amorphous mixed oxide of indium, gallium and zinc in the atomic proportions 1:2:1, O atom (bonded to 2 Ga and 1 Zn; 2.76 Å from the defect) at an O vacancy holding one H (charge +1; as H on metal; the missing O was bonded to 2 Ga and 1 Zn; nearest metals Ga at 1.6 Å, Zn at 2.6 Å, Ga at 2.7 Å, Ga at 2.9 Å and Ga at 3.1 Å) | LAK on r2SCAN geometries (remark: such values missed their lab check; a learned potential made the glass) | electric quadrupole coupling constant C_Q of the O-17 nucleus 5.37 MHz